{"formula": "a-In–Ga–Zn–O with cation ratio In:Ga:Zn = 2:1:3", "case": "O atom (neighbours Zn at 1.89 Å (which has 3 O), Zn at 1.91 Å (4 O), Zn at 2.06 Å (4 O), Zn at 2.21 Å (5 O); 5.06 Å from the defect) at an O vacancy (charge +1; the missing O was bonded to 3 In and 1 Zn; nearest metals In at 2.3 Å, In at 2.4 Å, Zn at 2.5 Å, In at 2.8 Å and Ga at 3.0 Å)", "xc": "LAK on r²SCAN geometries", "remark": "a learned potential made the glass; this form is never the stable one in HSE06", "s-orbital spin population in the atom's PAW sphere [electrons]": 0.003, "α minus β p-electron population in the atom's PAW sphere [electrons]": 0.062}
{"formula": "tetragonal YC2", "sg": "I4/mmm", "xc": "TASK", "remark": "not checked against measurements", "ρλ along the a axis at constant λ [×10⁻¹⁶ Ω m²]": 13.7, "ρ₀λ product along c (constant mean free path approximation) [×10⁻¹⁶ Ω m²]": 8.00, "direction-averaged ρ₀λ product (constant mean free path approximation) [×10⁻¹⁶ Ω m²]": 11.1}
{"formula": "gas-phase reaction B(tBu)3 → B(tBu)2 + tBu", "xc": "PBE0-D3(BJ)", "remark": "not checked against measurements", "ΔH_diss(298 K) of the bond [kJ/mol]": 285.5, "reaction entropy change at 298 K, 1 bar [J/(mol K)]": 238}
{"formula": "gas-phase dissociation Ni(MeCp)(OH)⁺ → Ni(OH)⁺ + MeCp", "xc": "ωB97M-V//ωB97X-D3(BJ)", "remark": "not checked against measurements; spin-contaminated", "dissociation energy D_0 [eV]": 3.88}